Within DFT (r2SCAN), Y6Pt2Zn (Immm) is found to have a states at Fermi level with spin-orbit coupling of 0.84 per eV per atom and a cohesive energy with spin-orbit coupling of 4.74 eV/atom.